{"compound": "Hf(NEtMe)4 adsorbed on bare Pd(111)", "system": "adsorbed without dissociation, 0.61/nm²", "method": "rev-vdW-DF2", "shortest bond from adsorbate Hf to surface Pd [Å]": 2.81}